| Compound | System | Functional | Remark | Result |
|---|---|---|---|---|
| loss of one H atom from adsorbed CH3CCH2 to the surface, forming CH3CCH* and H*, on Al-terminated NiAl(100) | - | harmonic transition-state theory on rev-vdW-DF2 | this method missed its lab check on barriers | log10 of the forward rate coefficient in s⁻¹ at 200 °C 8.5; log10 of the forward rate coefficient in s⁻¹ at 300 °C 9.3; log10 of the forward rate coefficient in s⁻¹ at 400 °C 9.8; log10 k_b (s⁻¹ per site, unit coverages) at 300 °C 5.4 |
| HCOOH* → HCO* + OH* on iridium(211) with a preadsorbed acac layer of 1.6 acac per nm² | 1.82 nm² cell, acac: acetylacetonate | harmonic transition-state theory on RPBE//rev-vdW-DF2 | the layer rearranges into a lower form than its reference; the layer has a lower arrangement that the search missed; counts from the reactant's rearranged layer; the top may be too high, as its layer is in a higher form than the reactant's; the search may have missed a lower arrangement of the layer | log10 of the forward rate coefficient in s⁻¹ at 200 °C 3.3; log10 of the forward rate coefficient in s⁻¹ at 300 °C 4.8; log10 of the forward rate coefficient in s⁻¹ at 400 °C 5.8 |
| reaction Cu(Me-amd)* → Cu* + Me-amd* on Al-terminated θ-CuAl2(001) precovered with 6.2 C2H5 per nm² | 1.46 nm² cell, Me-amd: N,N'-dimethylacetamidinate | harmonic transition-state theory on optB88-vdW//rev-vdW-DF2 | the same calculation in rev-vdW-DF2 missed its lab check on clean surfaces' barriers; the surface itself rearranges; the layer rearranges into a higher form than its reference, and a lower one may exist; the layer has a lower arrangement that the search missed; the barrier may be far too high, as the path may not begin at the reactant's lowest pose; the saddle has no imaginary mode on a rigid slab; may be too fast, as any rise to the separated fragments isn't counted | log10 of the forward rate coefficient in s⁻¹ at 200 °C 7.3; log10 of the forward rate coefficient in s⁻¹ at 300 °C 8.0; log10 of the forward rate coefficient in s⁻¹ at 400 °C 8.6 |
| decomposition of (CH3)2NNH2* to CH3N(CH2)NH2* + H* on the (110) surface of molybdenum precovered with ethylbenzene at 1.7 molecules per square nanometer | 1.75 nm² cell, PhEt: ethylbenzene | harmonic transition-state theory on optB88-vdW//rev-vdW-DF2 | the same calculation in rev-vdW-DF2 missed its lab check on clean surfaces' barriers; the search may have missed a lower arrangement of the layer; may be too fast, as any rise to the separated fragments isn't counted | log10 of the forward rate coefficient in s⁻¹ at 200 °C 9.4; log10 of the forward rate coefficient in s⁻¹ at 300 °C 10.0; log10 of the forward rate coefficient in s⁻¹ at 400 °C 10.4 |
| reaction Ti(CH3CH(CH3)O)2* → Ti(CH3CH(CH3)O)(CH3C(CH3)O)* + H* on Si/Ti-terminated Ti5Si3(0001) | - | harmonic transition-state theory on r2SCAN+rVV10//rev-vdW-DF2 | the same calculation in rev-vdW-DF2 missed its lab check on barriers; run without spin, with rev-vdW-DF2's change with spin added; the program warned about an electronic state | log10 of the forward rate coefficient in s⁻¹ at 200 °C 10.5; log10 of the forward rate coefficient in s⁻¹ at 300 °C 10.9; log10 of the forward rate coefficient in s⁻¹ at 400 °C 11.2; log10 k_b (s⁻¹ per site, unit coverages) at 300 °C -0.7 |
| surface reaction H2O* → OH* + H* over Rh(111) in the presence of 1.9 adsorbed acac groups per nm² | 1.57 nm² cell, acac: acetylacetonate | harmonic transition-state theory on optB88-vdW//rev-vdW-DF2 | the same calculation in rev-vdW-DF2 missed its lab check on clean surfaces' barriers | log10 of the forward rate coefficient in s⁻¹ at 200 °C 3.7; log10 of the forward rate coefficient in s⁻¹ at 300 °C 5.3; log10 of the forward rate coefficient in s⁻¹ at 400 °C 6.5; log10 k_b (s⁻¹ per site, unit coverages) at 300 °C 7.1 |
| reaction Hf(N(CH3)2)4(NH)* → Hf(HN(CH3)2)(N(CH3)2)3N* on Hf/N-terminated HfN(100) | - | harmonic transition-state theory on rev-vdW-DF2 | this method missed its lab check on barriers | log10 of the forward rate coefficient in s⁻¹ at 200 °C -3.7; log10 of the forward rate coefficient in s⁻¹ at 300 °C -1.0; log10 of the forward rate coefficient in s⁻¹ at 400 °C 0.9; log10 of the reverse rate constant in s⁻¹ at 300 °C 6.1 |
| reaction Al(CH3)* → Al* + CH3* on Al/Rh-terminated RhAl(110) precovered with 5.9 P per nm² | surface cell area 1.01 nm² | harmonic transition-state theory on RPBE//rev-vdW-DF2 | the surface itself rearranges; the barrier may be too low, as DFT didn't follow the whole path | log10 of the forward rate coefficient in s⁻¹ at 200 °C -3.4; log10 of the forward rate coefficient in s⁻¹ at 300 °C -0.6; log10 of the forward rate coefficient in s⁻¹ at 400 °C 1.3; log10 k_b (s⁻¹ per site, unit coverages) at 300 °C 1.7 |